First-principles data

Task: estimate the r2SCAN+rVV10 result for Y2ScTe (Amm2).
Answer: real part of the dielectric constant at a wavelength of 633 nm -2.8 and imaginary relative permittivity (2nk) at 633 nm 18

Task: estimate the r2SCAN result for Ba3InGa4 (C2/m).
Answer: real part of the dielectric constant at a wavelength of 633 nm -2.8 and imaginary relative permittivity (2nk) at 633 nm 13

Q: What does r2SCAN give for Co2RhIr (I-4m2)?
A: The real part of the dielectric constant at a wavelength of 633 nm is -5.2 and the imaginary relative permittivity (2nk) at 633 nm is 45.

Q: What does r2SCAN give for Sr2Au3SnGe4 (P-4m2)?
A: The real part of the dielectric constant at a wavelength of 633 nm is 1.5 and the imaginary relative permittivity (2nk) at 633 nm is 19.

Task: estimate the r2SCAN result for Sc6Sb3TeSe2 (C2/m).
Answer: real part of the dielectric constant at a wavelength of 633 nm 5.7 and imaginary relative permittivity (2nk) at 633 nm 9.0

Q: What does r2SCAN give for Nb6GaC4 (Cmcm)?
A: The real part of the dielectric constant at a wavelength of 633 nm is 4.1 and the imaginary relative permittivity (2nk) at 633 nm is 21.

Q: What does r2SCAN+rVV10 give for Sr6RhIr (Amm2)?
A: The real part of the dielectric constant at a wavelength of 633 nm is -2.8 and the imaginary relative permittivity (2nk) at 633 nm is 13.

Task: estimate the r2SCAN+rVV10 result for Sr3Pt2Bi3 (Cmcm).
Answer: real part of the dielectric constant at a wavelength of 633 nm 4.1 and imaginary relative permittivity (2nk) at 633 nm 14